| crystal | space group | case | functional | remark | result |
|---|---|---|---|---|---|
| cubic Ni | Fm-3m | bound vacancy–boron pair, FM order, CN(B–Ni) = 8 | r2SCAN on rescaled RPBE geometries | not checked against measurements; this functional tends to overestimate metals' moments | binding energy of interstitial B to the vacancy (positive if they attract, without zero-point energy) 1.10 eV; binding energy of interstitial B to the vacancy (positive if they attract, with zero-point energy from RPBE) 1.17 eV |
| TiAlN2 | I41/amd | B trapped at a vacancy of Ti, B next to 3 N, one Al atom moved from its own site to a site of Ti | r2SCAN+rVV10 on rescaled r2SCAN geometries | not checked against measurements; the lone vacancy reconstructs, with one Al atom moved from its own site to a site of Ti | binding energy of interstitial B to the vacancy (positive if they attract, without zero-point energy) 4.12 eV; binding energy of interstitial B to the vacancy (positive if they attract, with zero-point energy from r2SCAN) 4.13 eV |